DFT results

intermetallic VCo2Ga in Fm-3m, (110) slab, slab thickness = 8.0 Å
functional: DFT (LDA)
work function Φ: 5.0 eV

intermetallic Fe2PtAu in P4/mmm, (110) slab, slab thickness = 5.7 Å
functional: rMS-RPBEl
work function Φ: 4.7 eV

MgCo3Al2 in P4/mmm, (110) surface, 6.1 Å film
functional: DFT-PBEsol
work function Φ: 4.6 eV

Nb3WSe8 (niobium tungsten selenide) in Cm, sheet, 2L
functional: HISS
work function Φ: 5.8 eV

TaNbGe (tantalum niobium germanide) in Pnma, (001) slab, slab thickness = 12.7 Å
functional: rev-vdW-DF2
work function Φ: 4.5 eV

BaNbRhAs2 (barium niobium rhodium arsenide) in I-4m2, (100) slab, slab thickness = 6.1 Å
functional: WC
work function Φ: 3.2 eV

intermetallic ScAgGa in Immm, (100) slab, slab thickness = 6.7 Å
functional: DFT-HSE06
work function Φ: 4.2 eV

La3GaSi (lanthanum gallium silicide) in P21/m, (010) slab, slab thickness = 9.7 Å
functional: DFT-PBEsol
work function Φ: 3.2 eV